Simulation summary

PBEsol+DMFT at 600 K with a fixed double counting, paramagnetic predicts that AlFe3Zr2 [No. 166] (double counting: fixed, kelvin: 600) has a band gap of the paramagnetic state from DMFT of 0.0 eV, a m*/m_DFT from DMFT of 2.7, a Sommerfeld parameter γ per f.u. in dynamical mean-field theory (DMFT) of 116.4 mJ/(mol K²), a maximum single-axis long-lived local moment of the paramagnetic phase from DMFT of 1.2 Bohr magnetons and a largest equal-time local moment ⟨m_z²⟩^(1/2) from dynamical mean-field theory (DMFT) of 2.09 Bohr magnetons. PBEsol+DMFT at 600 K with a fixed double counting, paramagnetic gives MnLaGe [No. 129] (double counting: fixed, kelvin: 600) a band gap of the paramagnetic state from DMFT of 0.0 eV, a maximum single-axis long-lived local moment of the paramagnetic phase from DMFT of 3.5 Bohr magnetons and a largest equal-time local moment ⟨m_z²⟩^(1/2) from dynamical mean-field theory (DMFT) of 3.67 Bohr magnetons. PBEsol+DMFT at 600 K with a fixed double counting, paramagnetic gives CoFe3ScLu [No. 160] (double counting: fixed, kelvin: 600) a band gap of the paramagnetic state from DMFT of 0.0 eV, a m*/m_DFT from DMFT of 2.5, a Sommerfeld parameter γ per f.u. in dynamical mean-field theory (DMFT) of 66.8 mJ/(mol K²), a maximum single-axis long-lived local moment of the paramagnetic phase from DMFT of 1.2 Bohr magnetons and a largest equal-time local moment ⟨m_z²⟩^(1/2) from dynamical mean-field theory (DMFT) of 2.13 Bohr magnetons. PBEsol+DMFT at 600 K, paramagnetic predicts that Mn2MgSr2P2O2 [No. 139] (double counting: following, kelvin: 600) has a band gap of the paramagnetic state from DMFT of 1.0 eV, a maximum single-axis long-lived local moment of the paramagnetic phase from DMFT of 4.5 Bohr magnetons and a largest equal-time local moment ⟨m_z²⟩^(1/2) from dynamical mean-field theory (DMFT) of 4.54 Bohr magnetons. PBEsol+DMFT at 600 K with a fixed double counting, paramagnetic predicts that VSc3H11 [No. 123] (double counting: fixed, kelvin: 600) has a band gap of the paramagnetic state from DMFT of 0.0 eV, a m*/m_DFT from DMFT of 1.8, a Sommerfeld parameter γ per f.u. in dynamical mean-field theory (DMFT) of 27.5 mJ/(mol K²), a maximum single-axis long-lived local moment of the paramagnetic phase from DMFT of 1.3 Bohr magnetons and a largest equal-time local moment ⟨m_z²⟩^(1/2) from dynamical mean-field theory (DMFT) of 2.23 Bohr magnetons. PBEsol+DMFT at 600 K with a fixed double counting, paramagnetic gives Ni6CoMgH2 [No. 225] (double counting: fixed, kelvin: 600) a band gap of the paramagnetic state from DMFT of 0.0 eV, a m*/m_DFT from DMFT of 2.6, a Sommerfeld parameter γ per f.u. in dynamical mean-field theory (DMFT) of 88.8 mJ/(mol K²), a maximum single-axis long-lived local moment of the paramagnetic phase from DMFT of 1.4 Bohr magnetons and a largest equal-time local moment ⟨m_z²⟩^(1/2) from dynamical mean-field theory (DMFT) of 1.82 Bohr magnetons. PBEsol+DMFT at 600 K with no U on the anions, paramagnetic predicts that MnSiB2O6 [No. 148] (double counting: following, kelvin: 600) has a band gap of the paramagnetic state from DMFT of 4.9 eV, a maximum single-axis long-lived local moment of the paramagnetic phase from DMFT of 4.8 Bohr magnetons and a largest equal-time local moment ⟨m_z²⟩^(1/2) from dynamical mean-field theory (DMFT) of 4.86 Bohr magnetons. PBEsol+DMFT at 600 K, paramagnetic predicts that SrMn2O4 [Ama2] (double counting: following, kelvin: 600) has a band gap of the paramagnetic state from DMFT of 1.8 eV, a maximum single-axis long-lived local moment of the paramagnetic phase from DMFT of 3.9 Bohr magnetons and a largest equal-time local moment ⟨m_z²⟩^(1/2) from dynamical mean-field theory (DMFT) of 3.98 Bohr magnetons. PBEsol+DMFT at 600 K with a fixed double counting, paramagnetic predicts that TaFeP [Pnma] (double counting: fixed, kelvin: 600) has a band gap of the paramagnetic state from DMFT of 0.0 eV, a m*/m_DFT from DMFT of 1.2, a Sommerfeld parameter γ per f.u. in dynamical mean-field theory (DMFT) of 2.1 mJ/(mol K²), a maximum single-axis long-lived local moment of the paramagnetic phase from DMFT of 0.1 Bohr magnetons and a largest equal-time local moment ⟨m_z²⟩^(1/2) from dynamical mean-field theory (DMFT) of 1.67 Bohr magnetons. PBEsol+DMFT at 600 K, paramagnetic gives RuBaO3 [No. 194] (double counting: following, kelvin: 600) a band gap of the paramagnetic state from DMFT of 0.0 eV, a m*/m_DFT from DMFT of 2.0, a Sommerfeld parameter γ per f.u. in dynamical mean-field theory (DMFT) of 22.7 mJ/(mol K²), a maximum single-axis long-lived local moment of the paramagnetic phase from DMFT of 0.8 Bohr magnetons and a largest equal-time local moment ⟨m_z²⟩^(1/2) from dynamical mean-field theory (DMFT) of 1.67 Bohr magnetons. PBEsol+DMFT at 600 K, paramagnetic predicts that MnTlNaO4 [No. 164] (double counting: following, kelvin: 600) has a band gap of the paramagnetic state from DMFT of 0.0 eV, a m*/m_DFT from DMFT of 2.2, a Sommerfeld parameter γ per f.u. in dynamical mean-field theory (DMFT) of 47.6 mJ/(mol K²), a maximum single-axis long-lived local moment of the paramagnetic phase from DMFT of 1.0 Bohr magnetons and a largest equal-time local moment ⟨m_z²⟩^(1/2) from dynamical mean-field theory (DMFT) of 1.98 Bohr magnetons. PBEsol+DMFT at 600 K with a fixed double counting, paramagnetic gives Ni7La3B2 [No. 166] a band gap of the paramagnetic state from DMFT of 0.0 eV, a m*/m_DFT from DMFT of 1.3, a Sommerfeld parameter γ per f.u. in dynamical mean-field theory (DMFT) of 25.0 mJ/(mol K²), a largest equal-time local moment ⟨m_z²⟩^(1/2) from dynamical mean-field theory (DMFT) of 1.04 Bohr magnetons and a maximum single-axis long-lived local moment of the paramagnetic phase from DMFT of 0.1 Bohr magnetons.